Computed values

Formula	Space group	Theory	Calculated density [g/cm3]	Signed distance to the hull of all other phases (positive above) [meV atom⁻¹]	DOS at the Fermi level [per eV per atom]
DyNi2Ge2	I4/mmm	r²SCAN	8.92	-61	0.61